Computed values

intermetallic Mn2Rh9Zn (P4/mmm) | DFT-r2SCAN | main component V_zz of the EFG tensor at Mn: -0.40 ×10²¹ V/m² | quadrupole asymmetry parameter for manganese: 0.02 | magnitude of e²qQ/h at the Mn site: 3.19 MHz | highest ν_NQR(Mn): 0.957 MHz | main component V_zz of the EFG tensor at Zn: 0.31 ×10²¹ V/m² | quadrupole asymmetry parameter for zinc: 0.24
potassium terbium magnesium bromide KTbMgBr6 (P-31c) | r2SCAN+rVV10 shifted to the HSE06 gap | refractive index for 589 nm light polarised normal to the c axis: 1.81 | n_c(589 nm): 1.78
ErCo3B2 (P6/mmm) | DFT-r2SCAN | bare plasma frequency ω_pl: 3.50 eV | v_F,rms: 3.80 ×10⁵ m/s | ρ_0λ product: 16.9 ×10⁻¹⁶ Ω m² | ħω_p,min: 2.75 eV | max. plasma freq.: 4.67 eV | resistivity–mean free path product along the best axis: 10.1 ×10⁻¹⁶ Ω m²
intermetallic Mg2Pt3Au3 (Pmmm) | DFT-r2SCAN | modulus of rigidity (G): 63.4 GPa | E: 169 GPa | Poisson's ratio: 0.33 | D_calc: 15.8 g/cm3 | bulk modulus of elasticity: 166 GPa | universal anisotropic index: 0.53